Computed values

Task: estimate the GGA-PBEsol result for the band of the wag of SiH2 bonded to two Si (2 modes per cell) at the reacting site before the step H* + H* → H2(g) (with one atom from each of two neighbouring top atoms that aren't dimerised (SiH-H and SiH-H); each site atom also has an outer H) on H-passivated Si(001)-2×1 (2.4 nm² cell).
Answer: intensity-weighted mean harmonic frequency 622 cm-1

Task: estimate the rev-vdW-DF2 result for the band of the antisymmetric C-H stretch of CH3 bonded to C (6 modes per cell) at the reacting site after the step O-H* + Hf(NEtMe)4 → O-Hf(NEtMe)3* + HNEtMe on amorphous SiO₂ with 4.1 OH/nm² (1.5 nm² cell) (remark: such values missed their lab check in r2SCAN+rVV10; one small patch, and a learned potential made the glass; the product may have lower forms).
Answer: intensity-weighted mean harmonic frequency 3006 cm-1